Task: estimate the r2SCAN+rVV10 shifted to the HSE06 gap result for C8H7N3O [P21/c].
Answer: long-wavelength index of refraction 1.81, electronic dielectric constant 3.29, refractive index n (λ = 589 nm) 1.87, double refraction at long wavelengths 0.457, birefringence at 589 nm 0.530 and Abbe number (νd) 18

Q: What does r²SCAN give for Y2NiIrB2N2 [P-4m2]?
A: The bare conduction-electron plasma energy Ep is 4.39 eV, the minimum Drude plasma frequency over polarization directions is 4.14 eV, the energy of the lowest plasmon mode is 10.70 eV, the quasi-static Q_LSPR (−ε1/ε2) at 633 nm is 0.04, the solar absorptance αs (opaque) is 52 % and the visible transmittance T_vis at a film thickness of 10 nm is 51 %.

Q: What does r²SCAN give for manganese palladium boride (Mn₂Pd₆B) [#123]?
A: The μ_0M_s is 0.84 T and the spin polarisation at the Fermi level is 32 %.

Task: estimate the r²SCAN result for MnFe₅Rh₆ intermetallic [#65].
Answer: mean net atomic charge of Mn from Bader analysis 0.80 e, mean net atomic charge of Fe from Bader analysis 0.69 e and mean net atomic charge of Rh from Bader analysis -0.70 e

Task: estimate the r2SCAN shifted to the HSE06 gap result for H5 Na3 O16 S4 [#1].
Answer: principal index of refraction at λ = 589 nm with vibration direction 43° from c 1.51, refractive index at 589 nm for light polarized at 36° to b 1.52 and principal index of refraction at λ = 589 nm with vibration direction 55° from c 1.56

Task: estimate the r²SCAN result for ScCo₂Ga₃ intermetallic [#63].
Answer: DOS at the Fermi level 0.48 per eV per atom

Task: estimate the r²SCAN result for MnRu₃Ga₂ intermetallic [#65].
Answer: DOS at the Fermi level 0.46 per eV per atom

Task: estimate the r²SCAN result for Zr2C [R-3m].
Answer: Re(ε) at 633 nm 0.10 and imaginary part of the dielectric function at 633 nm 12